First-principles data

| compound | symmetry | system | functional | result |
|---|---|---|---|---|
| Si (elemental silicon) | - | defect pair of a F interstitial defect and a substitutional Au atom, charge +2, Cs but nearly C3v symmetry, atom: the defect's F, with 1 Si as neighbours | r²SCAN | largest principal self-force constant with all other atoms frozen 28.9 eV/Å²; on-site IFC (intermediate axis, other atoms fixed) 0.96 eV/Å²; self-force constant along the softest principal axis with the rest of the lattice frozen 0.93 eV/Å² |
| 4H-carborundum | No. 186 | defect pair of a H interstitial defect and a C self-interstitial, 4H polytype, charge 0, Cs symmetry, atom: the defect's H, with 1 C as neighbours | r²SCAN | largest principal self-force constant with all other atoms frozen 29.6 eV/Å²; on-site IFC (intermediate axis, other atoms fixed) 7.43 eV/Å²; self-force constant along the softest principal axis with the rest of the lattice frozen 4.82 eV/Å²; decrease in harmonic zero-point energy on replacing hydrogen with deuterium 96 meV |